Computed values

With PET-OMat-S (machine-learned potential), we obtain for the (11-20) Si2CGe surface [R3m] (slab thickness = 3.6 Å) a γ_surf of 0.81 J m-2.

Calculations on a neutral Mg-on-Ag antisite defect in Y-Ag-Mg compound YAgMg [P31m] (pure-element reservoirs, 27-atom supercell) with rev-vdW-DF2 (remark: doubtful: it includes the strain energy of another functional's geometry) yield an energy of formation of 0.15 eV.

Calculations on a neutral Sc-on-Ga antisite defect in GaScAl2O6 (gallium scandium aluminum oxide) [R3] (40 atoms per supercell) with DFT (PBE) yield an average outward displacement of the defect's nearest neighbors of 0.059 angstrom and a greatest distance moved by any host atom of 0.085 angstrom.

Calculations on the (10-10) C14 Laves phase KAu2 surface [P63/mmc] (slab thickness = 5.0 Å) with PW91 (remark: doubtful: it includes the strain energy of another functional's geometry) yield a γ_surf of 0.33 J m-2.

Calculations on a (11-20) slab of cadmium silicon arsenide (approximately 8 Å thick, indexed in the ordered unit cell, with P on the outermost As sites) with PBE+D3(BJ) yield a valence band maximum below the vacuum level of 4.99 eV.

Calculations on ordered Cs1.5Rb0.5O [R-3m] with DFT (PBEsol) yield an enthalpy of formation of -1.04 eV atom⁻¹.

With MS2, we obtain for the (11-20) Mg3SSe2 surface [P3m1] (slab thickness = 8.3 Å) a valence band maximum below the vacuum level of 6.46 eV.

With PET-MAD-S 1.6 (machine-learned potential), we obtain for Hf2NbTaTiC5 [Imm2] an enthalpy of formation of -0.97 eV atom⁻¹.

Calculations on P at the Si position (site 9 of 9) in ordered Sn0.25Si0.75 [P1] (1-in-18 replacement) with DFT (PBE) yield an electronic density of states near the Fermi level (within about 0.4 eV) of 0.182 states/eV per atom.

Calculations on the (0 1 0) Ga2AlP2As surface [Imm2] (slab thickness = 3.9 Å) with DFT (PBEsol) yield a calculated band gap of 1.82 eV.

With PET-MAD-S 1.6 (machine-learned potential), we obtain for WMoC [I-4m2] a lowest zone-centre optic mode frequency (negative when imaginary) of 109.7 cm-1.

With PBE+D3(BJ), we obtain for WMoS3Te [P3m1] a lattice constant a of 3.232 angstrom and a lattice parameter c of 24.98 angstrom.

With DFT (PBE), we obtain for TiSi3O8 [Immm] a calculated band gap of 1.82 eV.

Calculations on the neutral S self-interstitial in hafnium disulfide [P63mc] (supercell of 24 atoms, under hafnium-rich conditions) with PET-OMat-S (machine-learned potential) (remark: doubtful: it includes the strain energy of another functional's geometry) yield an energy of formation of 3.94 eV.

With optB88-vdW, we obtain for the (0 1 0) barium hydride surface [Pnma] (slab thickness = 6.2 Å) (remark: doubtful: it includes the strain energy of another functional's geometry) a γ_surf of 0.64 J m-2.

Calculations on the Co-Pt-Ni compound CoPtNi [P3m1] with EAM (force field) yield a c44 of 53.78 GPa, an isotropic Poisson ratio (VRH) of 0.360, a polycrystalline P-wave velocity of 4.316 km s⁻¹, a transverse elastic wave velocity in the polycrystal of 2.019 km s⁻¹ and an elastic-constant Debye temperature TD of 293.9 K.

With optB88-vdW, we obtain for the (1 1 1) lead fluoride surface [Fm-3m] (slab thickness = 6.8 Å) a γ_surf of 0.35 J m-2.

With HSE06@PBE, we obtain for the (1 0 0) ordered Ga0.2Al0.8P surface [I-4] (slab thickness = 13.1 Å) a CBM depth below vacuum of 4.48 eV.

Calculations on a two-dimensional structure of AgP2BiSe6 [R-3] (layer count 2) with PBE+D3(BJ) yield a cleavage energy Ecl of 0.38 J m-2.

In experiments on Bi2Te3 (R-3m), the electron affinity is 5.2 eV. Calculations on a sheet of Bi2Te3 [R-3m] (2 layers) with HSE06@PBE yield a CBM depth below vacuum of 4.25 eV.

With DFT (r2SCAN), we obtain for Mo substituting for Nb in Nb2CP [P63/mmc] (1 in 16) a substitution energy of 1.41 eV.

With SevenNet-l3i5 (machine-learned potential), we obtain for SnHf2GeO8 [P2] a bulk modulus B of 178 GPa.

Calculations on a neutral Se vacancy (site 1 of 2) in Pt4TeS3Se4 [P3] (36-atom cell) with DFT (PBEsol) yield an average outward displacement of the defect's nearest neighbors of -0.010 angstrom and a greatest distance moved by any host atom of 0.076 angstrom.

Calculations on the (110) surface of GeSiO4 [C2221] (15.2 Å film) with DFT (PBE) yield a valence band maximum below the vacuum level of 8.24 eV.

Calculations on ordered Sn0.5Ge0.5 [P63mc] with DFT (PBE) yield a lattice constant a of 4.381 angstrom and a lattice parameter c of 7.179 angstrom.

Calculations on BaSrF4 [R-3m] with HSE06@PBE yield a calculated minimum direct band gap of 8.638 eV.

Calculations on the (11-20) face of Rh-Pt compound RhPt [R-3m] (slab thickness = 9.5 Å) with PET-OMAD-S (machine-learned potential) yield a γ_surf of 2.41 J m-2.

Calculations on Cd3PbSe4 (cadmium lead selenide) [Pm-3m] with PET-OMAD-S (machine-learned potential) yield an elastic-constant Debye temperature TD of 222.4 K.

Calculations on the (1 0 0) monoclinic arsenic telluride surface (slab thickness = 20.9 Å) with DFT (PBE) yield a γ_surf of 0.04 J m-2.

Calculations on a two-dimensional structure of Sn3PbS2Se2 with DFT (PBEsol) yield a mixing energy relative to isostructural Sn2SSe and Pb2SSe sheets of 6.546 meV/atom.

With PET-OMAD-S (machine-learned potential), we obtain for the (11-20) GeSiC surface [P3m1] (slab thickness = 6.7 Å) a γ_surf of 1.06 J m-2.

Calculations on the (1 1 0) face of Co-Pd-Ni compound CoPd2Ni [Pmm2] (slab thickness = 4.3 Å) with DFT (PBEsol) yield a vacuum work function of 5.14 eV.